Calculated properties

[r²SCAN+rVV10 with HSE06 band edges] Ba4In2Te2Se5 (space group #127), K_Ba defect, 4e site (0, 0, 0.29) (remark: further charges may be stable): number of unpaired electrons per defect of charge 0 = 1, number of unpaired electrons per defect of charge -1 = 0.00
[r²SCAN+rVV10 with HSE06 band edges] Na3SiSe4 (space group #14), P_Se defect, 4e site (0.48, 0.15, 0.22): number of unpaired electrons per defect of charge +1 = 0.00, number of unpaired electrons per defect of charge 0 = 1, number of unpaired electrons per defect of charge -1 = 0.00
[r²SCAN with HSE06 band edges] Te2O5 (space group #4), V_Te defect, at (0.14, 0, 0.38), Wyckoff 2a (remark: further charges may be stable): number of unpaired electrons per defect of charge +2 = 2, number of unpaired electrons per defect of charge +1 = 1, number of unpaired electrons per defect of charge 0 = 0.00, number of unpaired electrons per defect of charge -2 = 0.00
[r²SCAN+rVV10 with HSE06 band edges] TmOI (space group #129), Te_I defect: number of unpaired electrons per defect of charge +2 = 1, number of unpaired electrons per defect of charge +1 = 0.00, number of unpaired electrons per defect of charge 0 = 1, number of unpaired electrons per defect of charge -1 = 0.00